PBEsol predicts that Sc2Mn4SiGeC2 (Amm2) has a density of states within about 0.2 eV of the Fermi level of 0.637 states/eV per atom, a spin polarisation near the Fermi level of 0.36 % and a largest spin moment on one atom of 1.068 μB.
LDA predicts that monoclinic SnPtS2Te2 (P2/m) (biaxial ε_∥ = -1.2%, (001) plane) has a density of states within about 0.2 eV of the Fermi level of 0.325 states/eV per atom, an energy relative to the unstrained cell of 2.018 meV/atom and a mean in-plane stress, positive in tension of -0.993 GPa.
HSE12s gives NbCu2Al (P4/mmm) (remark: doubtful) a density of states within about 0.2 eV of the Fermi level of 0.393 states/eV per atom and a mean Fermi velocity of 8.123 10⁵ m/s.
r2SCAN gives EuCa6 (R-3) (-1.2% biaxial strain in the (0001) plane) (remark: doubtful: the average over energy may be far from the value at the Fermi level itself, and can even change the other way) a density of states within about 0.2 eV of the Fermi level of 1.168 states/eV per atom.
revTPSS gives HfWSiGe (P21/m) a density of states within about 0.2 eV of the Fermi level of 0.432 states/eV per atom.
PBEsol gives PdNi3B2 (Fmm2) a density of states within about 0.2 eV of the Fermi level of 0.575 states/eV per atom.
PBEsol predicts that orthorhombic Co2Pt7 (Fmmm) has a density of states within about 0.2 eV of the Fermi level of 1.031 states/eV per atom, a spin polarisation near the Fermi level of -34.48 %, a shear modulus (Hill average) of 108.9 GPa, a Young's modulus (Hill average) of 288.1 GPa, a largest spin moment on one atom of 2.060 μB and a Poisson's ratio (Hill average) of 0.323.
HSE03+SOC gives hexagonal SrAuAs (P-6m2) (biaxial ε_∥ = -1.2%, (0001) plane) a density of states within about 0.2 eV of the Fermi level of 0.203 states/eV per atom, a mean Fermi velocity of 4.122 10⁵ m/s, an energy relative to the unstrained cell of 4.530 meV/atom and a mean in-plane stress, positive in tension of -2.412 GPa.